{"formula": "amorphous SiO2 on amorphous InGaZnO4", "case": "Zn atom (bonded to 3 O at 2.00 to 2.07 Å and 1 S at 2.56 Å; bonded to the added S; 2.7 Å into the amorphous InGaZnO4 from the interface) at an O vacancy with added S (charge 0; 1.5 Å into the amorphous InGaZnO4 from the interface) in a stack", "xc": "r2SCAN ΔSCF on HSE06 geometries", "remark": "atoms' shifts narrowly missed their lab check; one small model of the interface", "core-level Zn 2p binding-energy shift (relative to the same atom without the defect) [eV]": -0.12}
{"formula": "gallium zinc oxide (amorphous, 1 Ga per 2 Zn)", "case": "Zn atom (neighbours O at 1.95, 2.00 and 2.32 Å; H at 1.56 Å; nearest metal Zn at 2.77 Å; 1.56 Å from the defect) at an O vacancy holding one H (charge -1; as H on metal; the missing O was bonded to 1 Ga and 2 Zn; nearest metals Zn at 1.5 Å, Ga at 1.6 Å, Zn at 1.9 Å, Ga at 3.2 Å and Zn at 3.2 Å)", "xc": "LAK ΔSCF on r2SCAN geometries", "remark": "not checked against measurements; a learned potential made the glass; metals trap two of the electrons, and in HSE06 such forms are almost never as stable as charge +1; without the cell's charged background, about 0.2 eV higher per unit of positive charge", "core-level Zn 2p binding-energy shift (relative to its element's mean in the defect-free film) [eV]": -0.04}
{"formula": "amorphous InGaZnO4 (cooled at 3 K/ps)", "case": "Zn atom (with a share of the trapped electrons; neighbours O at 2.00, 2.05 and 2.08 Å; nearest metal Ga at 2.42 Å; 2.46 Å from the defect) at interstitial H (charge -1; as a hydroxyl; nearest metals Zn at 2.5 Å, In at 2.6 Å, In at 2.7 Å, In at 2.7 Å and In at 2.7 Å)", "xc": "HSE06 ΔSCF on r2SCAN geometries", "remark": "not checked against measurements; a learned potential made the glass; metals trap two of the electrons, and in HSE06 such forms are almost never as stable as charge +1; includes a lasting rearrangement of the glass; without the cell's charged background, about 0.2 eV higher per unit of positive charge", "core-level Zn 2p binding-energy shift (relative to its element's mean in the defect-free film) [eV]": -0.28}
{"formula": "indium zinc oxide (amorphous, 1 In per 2 Zn)", "case": "Zn atom (neighbours O at 1.92, 1.92 and 1.94 Å; nearest metal Zn at 2.86 Å; 2.52 Å from the defect) at an O vacancy (charge +2; the missing O was bonded to 1 In and 3 Zn; nearest metals Zn at 2.0 Å, Zn at 2.1 Å, Zn at 2.5 Å, In at 2.8 Å and In at 2.9 Å)", "xc": "LAK ΔSCF on r2SCAN geometries", "remark": "not checked against measurements; a learned potential made the glass; includes a lasting rearrangement of the glass; without the cell's charged background, about 0.2 eV higher per unit of positive charge", "core-level Zn 2p binding-energy shift (relative to its element's mean in the defect-free film) [eV]": 0.85}
{"formula": "indium zinc oxide (amorphous, 1 In per 3 Zn)", "case": "Zn atom (neighbours O at 1.86, 1.87 and 1.94 Å; nearest metal Zn at 3.03 Å; 2.13 Å from the defect) at an O vacancy (charge +2; the missing O was bonded to 1 In and 3 Zn; nearest metals Zn at 2.1 Å, Zn at 2.1 Å, In at 2.5 Å, Zn at 2.8 Å and In at 3.3 Å)", "xc": "HSE06 ΔSCF on r2SCAN geometries", "remark": "not checked against measurements; a learned potential made the glass; without the cell's charged background, about 0.2 eV higher per unit of positive charge", "core-level Zn 2p binding-energy shift (relative to its element's mean in the defect-free film) [eV]": 0.92}
{"formula": "amorphous In-Ga-Zn oxide (In:Ga:Zn = 5:1:3)", "case": "Zn atom (neighbours O at 1.93, 1.94 and 1.96 Å; H at 1.70 Å; nearest metal In at 2.96 Å; 1.7 Å from the defect) at interstitial H (charge -1; as H on metal; nearest metals Zn at 1.7 Å, In at 1.9 Å, Zn at 2.5 Å, Ga at 2.9 Å and In at 3.2 Å)", "xc": "r2SCAN ΔSCF", "remark": "not checked against measurements; a learned potential made the glass; usually not the lowest form at this charge; without the cell's charged background, about 0.2 eV higher per unit of positive charge", "core-level Zn 2p binding-energy shift (relative to its element's mean in the defect-free film) [eV]": 0.17}
{"formula": "amorphous mixed oxide of indium, gallium and zinc in the atomic proportions 3:1:1", "case": "Zn atom (neighbours O at 1.88, 1.91, 2.03 and 2.13 Å; nearest metal Ga at 3.01 Å), quenched sample no. 8, free of defects", "xc": "HSE06 ΔSCF on r2SCAN geometries", "remark": "not checked against measurements; a learned potential made the glass", "core-level Zn 2p binding-energy shift (relative to its element's mean in the defect-free film) [eV]": 0.20}
{"formula": "amorphous mixed oxide of indium, gallium and zinc in the atomic proportions 1:2:1", "case": "Zn atom (neighbours O at 1.97, 1.97, 2.03 and 2.07 Å; nearest metal Ga at 2.78 Å; 2.9 Å from the defect) at interstitial H (charge +1; as a hydroxyl; nearest metals Ga at 2.5 Å, Ga at 2.5 Å, Zn at 2.9 Å, In at 3.0 Å and In at 3.9 Å)", "xc": "r2SCAN ΔSCF", "remark": "not checked against measurements; a learned potential made the glass; without the cell's charged background, about 0.2 eV higher per unit of positive charge", "core-level Zn 2p binding-energy shift (relative to its element's mean in the defect-free film) [eV]": 0.41}